Calculated properties

Al substituting for Si in Si2N2O [Cmc21] (1 in 12) was studied in GGA-PBE, where its substitution energy equals 1.7 eV. F substituting for O in Cu2O [Pn-3m] (1 in 8) was studied in rSCAN (remark: doubtful: it includes the strain energy of another functional's geometry), where its substitution energy equals 1.4 eV.